With GGA-PBEsol, we obtain for PdPt3Ag [C2/c] a formation energy per atom of 0.02 eV atom⁻¹.

Calculations on MnVF6 [R-3] with r2SCAN+rVV10 yield a formation energy per atom of -3.10 eV atom⁻¹.

With BEEF-vdW, we obtain for AgCuTlInSe4 [I-4] a formation energy per atom of -0.31 eV atom⁻¹.

With DFT-LDA, we obtain for Ba4SSe3 [Cmmm] (remark: doubtful: it includes the strain energy of another functional's geometry) a formation energy per atom of -2.11 eV atom⁻¹.

With MACE-MPA-0 (machine-learned potential), we obtain for ZrIrAgIn [F-43m] a formation energy per atom of -0.35 eV atom⁻¹.

With r²SCAN, we obtain for Ti2In2N [R-3m] a formation energy per atom of -0.94 eV atom⁻¹.

Calculations on ordered Rb0.5K1.5NaP [P3m1] with GGA-PBEsol yield a formation energy per atom of -0.27 eV atom⁻¹.

Calculations on Hf4C3N [Cmmm] with r²SCAN yield a formation energy per atom of -1.39 eV atom⁻¹.

Calculations on CaZnGa2Al [I-4m2] with r2SCAN+SOC yield a formation energy per atom of -0.44 eV atom⁻¹.

With HSE, we obtain for LaCoAl5 [P4/mmm] (remark: doubtful: it includes the strain energy of another functional's geometry) a formation energy per atom of -0.34 eV atom⁻¹.

Calculations on NiSi [P63/mmc] with BEEF-vdW yield a formation energy per atom of 0.03 eV atom⁻¹. Experimentally, NiSi (Pnma) has a formation enthalpy of -89.6 kJ/mol (298 K).

Calculations on BiIn2LaTe6 [Cm] with optB88-vdW (remark: doubtful: it includes the strain energy of another functional's geometry) yield a formation energy per atom of -0.53 eV atom⁻¹.

Calculations on IrAuCu2 [R3m] with PET-OMat-S (machine-learned potential) yield a formation energy per atom of 0.13 eV atom⁻¹.

Calculations on MgPb2SnTe2S2 [P2/m] with TM yield a formation energy per atom of -0.53 eV atom⁻¹.

Calculations on ordered Si2.5Ge0.5P4 [R-3m] with optB86b-vdW (remark: doubtful: it includes the strain energy of another functional's geometry) yield a formation energy per atom of 0.05 eV atom⁻¹.

Calculations on LiCd2Ti6C3 [Cm] with vdW-DF-C09 (remark: doubtful: it includes the strain energy of another functional's geometry) yield a formation energy per atom of -0.58 eV atom⁻¹.